Formula; Symmetry; Case; Method; Remark; Result
hexagonal AgCs3O; #194; -; DFT (r2SCAN); doubtful; mean electron mass 0.65 m_e
tetragonal ZnCdMg2Se4; #121; (100) slab, film 5.9 angstroms in thickness; hybrid DFT (HSE06); -; theoretical smallest direct gap 1.723 eV
orthorhombic PdHfSi; #62; (001) slab, film 11.3 angstroms in thickness; DFT (r2SCAN); -; theoretical band gap 0.0 eV
triclinic Al8Au4PtAg3; #1; -; MS1; doubtful: it includes the strain energy of another functional's geometry; energy of formation -0.5 eV/atom